Computed values

When iron replacing rhodium in CaRh4P3 (No. 123) (1 in 16) is calculated with DFT-PBEsol, the substitution energy is 0.41 eV. When Ti substituting for Zr (site 3 of 3) in Zr5C3N2 (C2/m) (1 in 15) is calculated with MACE-MPA-0 (machine-learned potential), the substitution energy is 0.47 eV. We ran DFT-HSE06 on K substituting for Sr (site 1 of 2) in BaSr3Ti4O12 (P4/mmm) (1 in 6) and found that its substitution energy is 5.49 eV. When lead replacing tin in Pt9ZnSn2 (No. 123) (1 in 8) is calculated with DFT-PBEsol, the substitution energy is 1.30 eV. We ran DFT-HSE06 on Ga substituting for Ge (site 3 of 7) in Ge7C (Pm) (1 in 28) and found that its substitution energy is 0.01 eV. We ran r2SCAN+D3(BJ)+SOC on barium replacing magnesium (12-fold site) in MgB7 (No. 74) (1 in 4) and found that its substitution energy is 7.99 eV. When hafnium replacing yttrium in Y2Au3Ga4Al (No. 21) (1 in 6) is calculated with DFT-HSE06 (remark: doubtful: it includes the strain energy of another functional's geometry), the substitution energy is 1.84 eV. We ran DFT-PBEsol on aluminum replacing zinc in Sr5Mg4Zn (No. 123) (1 in 4) and found that its substitution energy is 0.00 eV. When aluminum replacing boron in Sc2Rh4Cu2B (No. 139) (1 in 4) is calculated with SevenNet-l3i5 (machine-learned potential), the substitution energy is 0.63 eV. When Nb substituting for V in ScV2B6 (P6/mmm) (1 in 12) is calculated with r2SCAN+rVV10, the substitution energy is -0.15 eV. We ran DFT-PBEsol on magnesium replacing indium in rock-salt InP (No. 225) (1 in 16) (remark: doubtful) and found that its substitution energy is -0.54 eV. When rubidium replacing cesium in Cs2Sb2Al2O7 (No. 164) (1 in 6) is calculated with DFT-r2SCAN, the substitution energy is 0.01 eV. When Rb substituting for Cs (site 2 of 2) in Cs3As2Cl9 (P-3m1) (1 in 6) is calculated with SevenNet-0 (machine-learned potential), the substitution energy is 0.18 eV. When P substituting for Se in chalcopyrite AgAlSe2 (I-42d) (1 in 16) is calculated with DFT-HSE06, the substitution energy is 1.89 eV. We ran DFT (LDA) on thallium replacing aluminum (next to 5 Al) in BaRhAl6 (No. 123) (1 in 24) (remark: doubtful: it includes the strain energy of another functional's geometry) and found that its substitution energy is 0.03 eV. When bismuth replacing antimony in La5Ni2Sb (No. 69) (1 in 4) is calculated with DFT-r2SCAN, the substitution energy is 0.51 eV. When tungsten replacing zirconium in ZrPt6Sn (No. 123) (1 in 4) is calculated with DFT-r2SCAN, the substitution energy is 4.23 eV. When yttrium replacing calcium (7-fold site) in CaGe2 (No. 164) (1 in 12) is calculated with DFT-HSE06, the substitution energy is 0.18 eV. When In substituting for Pd in Ta2PdS6 (C2/m) (1 in 5) is calculated with DFT-r2SCAN (remark: doubtful: it includes the strain energy of another functional's geometry), the substitution energy is 0.57 eV. We ran DFT-HSE06 on In substituting for Pd (site 1 of 2) in D022 TaPd3 (I4/mmm) (1 in 27) and found that its substitution energy is 0.76 eV. We ran DFT-r2SCAN on Sn substituting for Ga (site 1 of 5) in Ga5Al2As5Sb2 (P1) (1 in 10) (remark: doubtful) and found that its substitution energy is 1.41 eV. When N substituting for O in Cs2TeO2F4 (C2/m) (1 in 8) is calculated with r2SCAN+D3(BJ)-ATM, the substitution energy is 4.83 eV. When Ag substituting for In in La3RuIn (R3c) (1 in 6) is calculated with MS1 (remark: doubtful: it includes the strain energy of another functional's geometry), the substitution energy is 0.85 eV. When lanthanum replacing barium (site 2 of 2) in BaGaGe (No. 194) (1 in 12) is calculated with SOGGA11 (remark: doubtful: it includes the strain energy of another functional's geometry), the substitution energy is -0.43 eV.